First-principles data

Sr2Pt2AlGa3Si2 (space group No. 5) was studied in r2SCAN, where its density of states N(E) averaged over approximately E_F ± 0.4 eV equals 0.370 states/eV per atom and its SrPtAl2Si–SrPtGa2Si mixing energy (I4mm endmembers as reference) equals 4.718 meV per atom. A neutral scandium vacancy (site 2 of 3) in Sc5SiTe5 (space group No. 2) (cell size N_atoms = 33) was studied in PBEsol, where its density of states N(E) averaged over approximately E_F ± 0.4 eV equals 0.257 states/eV per atom.